Computed values

mBEEF gives a neutral O vacancy in Fr4IrO4 [C2/m] (relative to the pure elements, supercell of 36 atoms) (remark: not the ground state; doubtful: it includes the strain energy of another functional's geometry) a formation energy E_f of 3.87 eV.